First-principles data

r²SCAN gives magnesia (gap: G0W0, wavelength: 589, thickness: 500) a calculated Kane energy at the minimum direct band gap of 12.32 eV.

r²SCAN predicts that an isolated In solute atom in hafnium zirconium nitride HfZr2N3 [P-3m1, no. 164] has an enthalpy of solution of In substituting for Hf of 2.19 eV, a ΔH_sol(In on Hf site) at saturation of 2.19 eV and a change in supercell volume on replacing one hafnium atom with indium of 2.7 Å³.

RPBE predicts that an Ag2CdS2SiTe2(100) slab [C2, no. 5] (remark: relaxed again to a volume 10% larger than its try's) has a RPBE-calculated hydrogen adsorption energy ΔE_H* of 0.85 eV.

r²SCAN gives an isolated Rh solute atom in titanium silicide Ti3Si [P63/mmc, no. 194] a solution energy of Rh of -1.33 eV, a heat of solution of rhodium at its solubility limit of 0.67 eV and a volume change per Rh solute atom of 1.5 Å³.

r²SCAN+rVV10 gives the (114) surface of Tl9HoTe6 [I4/m] (remark: perhaps lowered by a distortion) a specific surface energy of 0.35 J/m^2.

r²SCAN predicts that the (010) facet of tin niobium oxide Sn2Nb2O7 [Cmc21, no. 36] (remark: the crystal distorts in a learned potential) has an E_vac − E_CBM (semilocal DFT) of 4.24 eV and an ionisation energy I at the semilocal level of 5.98 eV.

a search for surface states (r²SCAN) gives chalcopyrite CuAlSe2 [I-42d] (face: (1 1 0)) a calculated combined extension of occupied and unoccupied surface states into the gap of 0.00 eV, a calculated in-gap extent of occupied surface states above the bulk VBM of 0.00 eV and a calculated in-gap extent of unoccupied surface states below the bulk CBM of 0.00 eV.

r²SCAN+D4 predicts that a mitrofanovite Pt3Te4(0001) slab [R-3m, no. 166] has a specific surface energy of 0.29 J/m^2.